Simulation summary

We ran WC on Cs₂ZnSnTe₃Se (space group No. 8) (remark: doubtful: it includes the strain energy of another functional's geometry) and found that its Cs₂ZnSnTe₄–Cs₂ZnSnSe₄ mixing energy (I-42m endmembers as reference) is 6.573 meV per atom.